Computed values

When CH<sub>3</sub>OH* → CH<sub>2</sub>OH* + H* on acac-precovered Ir(211) (1.6 acac/nm²) (1.82 nm² cell, acac: acetylacetonate) is calculated with harmonic transition-state theory on RPBE//rev-vdW-DF2 (remark: the layer has a lower arrangement that the search missed; the layer rearranges into a higher form than its reference, and a lower one may exist; the search may have missed a lower arrangement of the layer), the log10 k<sub>fwd</sub> (s⁻¹) at 200 °C is 9.6, the log10 k<sub>fwd</sub> (s⁻¹) at 300 °C is 10.1, the log10 k<sub>fwd</sub> (s⁻¹) at 400 °C is 10.4 and the log10 of the reverse rate constant in s⁻¹ at 300 °C, per site at unit coverages is 4.6.
We ran harmonic transition-state theory on r2SCAN+rVV10//rev-vdW-DF2 on the reaction CHCHCCHCHCHO* → CHCHCCHCHCO* + H* on Rh(100) (remark: the same calculation in rev-vdW-DF2 missed its lab check on barriers) and found that its log10 k<sub>fwd</sub> (s⁻¹) at 200 °C is 11.4, its log10 k<sub>fwd</sub> (s⁻¹) at 300 °C is 11.7, its log10 k<sub>fwd</sub> (s⁻¹) at 400 °C is 12.0 and its log10 of the reverse rate constant in s⁻¹ at 300 °C, per site at unit coverages is 6.6.